tetragonal Hf2Zr2MnFe3 (P4mm), 2 + 2 superlattice by PBEsol => spin polarisation of the electronic states near the Fermi level -7.82 %
YBiO4 (C2/c) by HSE06 => ΔEf -2.0 eV per atom
NaRhSe2 (R-3m) by BEEF-vdW => ΔEf -0.7 eV per atom
tetragonal SrPtSnSiGe (P4mm), 1 + 1 superlattice by revTPSS (remark: doubtful: it includes the strain energy of another functional's geometry) => ΔEf -0.7 eV per atom